formula	symmetry	case	functional	remark	specific surface energy [J/m²]	observed
NbVCO(11-20)	R3m, rhombohedral	film thickness 4.6 Å	PBEsol	-	2.68	-
NiAs-type PtSn	P63/mmc	(10-10) surface, 3.6 Å film	PBEsol	-	1.10	-
CdZnO2	P3m1	(11-20) surface, 5.1 Å film	MACE-MPA-0 (machine-learned potential)	-	0.68	-
α-MoGe2(100)	-	film thickness 9.5 Å	PBE	doubtful: it includes the strain energy of another functional's geometry	1.77	-
orthorhombic MgGeN2	Pna21	(100) surface, 11.1 Å film	LDA	doubtful: it includes the strain energy of another functional's geometry	1.92	-
In2GaAlSb4(11-20)	R3m, rhombohedral	film thickness 11.4 Å	MACE-MPA-0 (machine-learned potential)	-	0.42	-
K	Im-3m	(111) surface, 7.6 Å film	MACE-MPA-0 (machine-learned potential)	-	0.08	K (bcc, Im-3m): mean surface energy = 0.149 J/m²
wurtzite AlN(10-10)	P63mc, hexagonal	film thickness 8.1 Å	MACE-MPA-0+D3(BJ) (machine-learned potential)	-	2.47	-